Computed values

AlRh (space group Pm-3m), substitutional Al on the Rh sublattice paired with a single Rh vacancy by DFT (PBEsol) (remark: the same calculation in r2SCAN missed its lab check on diffusion in compounds) -> defect formation energy (effective), E_f^eff, for the on-stoichiometry crystal at 300 °C 3.86 eV
Al_ad on Al-terminated I4/mmm Al4Ca(101), unreconstructed, termination with the lowest surface energy by r2SCAN meta-GGA (remark: not checked against measurements; this ideal face wouldn't be stable in equilibrium) -> effective formation energy, measured from the perfectly stoichiometric bulk crystal at 300 °C -0.17 eV
the Mo vacancy on Al-terminated A15 Mo3Al(111), ideal cut, lowest-energy termination by RPBE (remark: not checked against measurements; its lowest form is Al vacancy plus 2 × Al on Mo's site plus Mo on Al's site; uses lower magnetic states in which it wasn't relaxed; this ideal face wouldn't be stable in equilibrium) -> effective formation energy, measured from the perfectly stoichiometric bulk crystal at 300 °C -0.48 eV
vacant Ru site on the Ru/Si-terminated (211) facet of RuSi (structure type CsCl), ideal truncation of the bulk crystal by DFT (PBEsol) (remark: not checked against measurements; this ideal face wouldn't be stable in equilibrium) -> effective formation energy, measured from the perfectly stoichiometric bulk crystal at 300 °C -0.45 eV
TaAl3 (space group I4/mmm), substitutional Al on the Ta sublattice paired with a single Ta vacancy, D0_22 structure by DFT (PBEsol) (remark: the same calculation in r2SCAN missed its lab check on diffusion in compounds) -> defect formation energy (effective), E_f^eff, for the on-stoichiometry crystal at 300 °C 3.39 eV
Si vacancy on Si-terminated W5Si3-type W5Si3(110), as-cleaved surface cell kept, top atoms shifted to the lowest minimum found by DFT (PBEsol) (remark: not checked against measurements) -> effective formation energy, measured from the perfectly stoichiometric bulk crystal at 300 °C 1.72 eV
Zr vacancy on Si-terminated C49 ZrSi2(021), ideal truncation of the bulk crystal by RPBE (remark: not checked against measurements; its lowest form is Si vacancy plus Si on Zr's site; a lower form of the defect may exist; may not be converged with the cell's size; another, rearranged cut of this plane is lower; this ideal face wouldn't be stable in equilibrium) -> effective formation energy, measured from the perfectly stoichiometric bulk crystal at 300 °C 0.63 eV
ReAl6 (space group Cmcm), substitutional Re on the Al sublattice paired with a single Al vacancy by r2SCAN meta-GGA (remark: this method missed its lab check on diffusion in compounds) -> defect formation energy (effective), E_f^eff, for the on-stoichiometry crystal at 300 °C 3.13 eV